First-principles data

With r2SCAN on HSE06 geometries, we obtain for a Mo interstitial defect in alpha-Al2O3 (charge +1, spin 1/2, about Ci symmetry, nucleus: Mo with 6 O at 2.12 to 2.14 Å and 2 Al at 2.26 Å, part of the defect and with the most spin) (remark: not checked against measurements) a quadrupole coupling eQVzz/h of ⁹⁵Mo of -6.51 MHz.